diffusion of the interstitial C along the Σ7 (321)[-111] symmetric tilt grain boundary in CsCl-type RuAl | RPBE (remark: not checked against measurements) | ΔE_seg (reference: same defect in bulk RuAl, negative = segregation favored) -1.15 eV